First-principles data

crystal	case	method	remark	result
interstitial hydrogen near the interface between amorphous SiO₂ and amorphous InGaZnO₄ in model 2	depth of 0.4 Å in amorphous SiO₂ from interface 2, 1 O neighbor(s) in charge state +1, 1 Zn neighbor(s) in charge state -1	HSE	one site in one model; one charge is only metastable; the H stays a proton, with its electrons on the stack's own atoms; its depth differs with its charge; this method missed its lab check	(+1/0) charge transition level above the a-InGaZnO₄ VBM 4.62 eV; trap level (+1/0) below EC of a-InGaZnO₄ -2.00 eV; (+1/0) charge transition level above the a-SiO₂ VBM 5.37 eV; trap level (+1/0) below EC of a-SiO₂ 2.10 eV
O vacancy with 2 of its neighboring O swapped for 2 N, near the a-Al₂O₃/a-InGaZnO₄ interface	0.2 Å from interface 1 on the amorphous InGaZnO₄ side	TASK	one site in one model; a metastable level in HSE06; the same calculation in HSE06 missed its lab check	(+1/0) charge transition level above the a-InGaZnO₄ VBM 0.78 eV; (-1/-2) charge transition level above the a-InGaZnO₄ VBM 2.27 eV